Task: estimate the DFT-PBEsol result for NaLaAuP in F-43m.
Answer: atomic volume 22.3 Å3/atom

Task: estimate the DFT-r2SCAN result for Nb3Mo2Pd in P4/mmm.
Answer: atomic volume 16.7 Å3/atom

Q: What does HSE12s give for Nb2V3Al in R-3m (+2.4% biaxial strain in the (11-20) plane)?
A: The atomic volume is 15.2 Å3/atom.

Task: estimate the MACE-MPA-0 (machine-learned potential) result for ordered ZrTe0.5S0.5 in Pmc21.
Answer: atomic volume 22.2 Å3/atom

Q: What does DFT-r2SCAN give for In2Al4N5As in Cm?
A: The atomic volume is 13.6 Å3/atom.

Task: estimate the TM result for BaAuCuZn in R3m.
Answer: atomic volume 23.4 Å3/atom

Task: estimate the DFT-PBEsol result for CsCaScF6 in P-6.
Answer: atomic volume 13.6 Å3/atom

Task: estimate the DFT-r2SCAN result for wurtzite Si0.5Ge0.5.
Answer: atomic volume 21.3 Å3/atom

Q: What does DFT-PBEsol give for KNaLiVSe4 in I-4?
A: The atomic volume is 26.6 Å3/atom.

Q: What does SG4 give for ordered Cu5Sn0.5Ge0.5 in C2/m (at 3 GPa)?
A: The atomic volume is 12.3 Å3/atom.

Q: What does PET-MAD-S 1.6 (machine-learned potential) give for B4 magnesium selenide (+1% biaxial strain in the (0001) plane)?
A: The atomic volume is 26.7 Å3/atom.

Q: What does r2SCANh give for B2Al4P5As in P3m1?
A: The atomic volume is 17.8 Å3/atom.

Q: What does r2SCAN+D4 give for Cs3RbAuBr3 in Amm2?
A: The atomic volume is 46.4 Å3/atom.

Q: What does GAM give for PtSi2 in Fm-3m?
A: The atomic volume is 15.6 Å3/atom.

Q: What does optB86b-vdW give for BaIrTe in P-6m2?
A: The atomic volume is 28.3 Å3/atom.

Task: estimate the HISS result for Al3GaC2O2 in Fmm2.
Answer: atomic volume 11.2 Å3/atom